DFT results

4H-carborundum, (0001) in-plane biaxial strain of +2.4% by GW (G₀W₀@PBE) => calculated direct gap E_g,dir 4.175 eV [expt.: unstrained SiC (cubic, F-43m): smallest direct gap 6.0 eV (300 K)]
HfZr2SiO8 (space group #25), at the lattice parameters of HfZr2TiO8 by AM05 => calculated direct gap E_g,dir 1.320 eV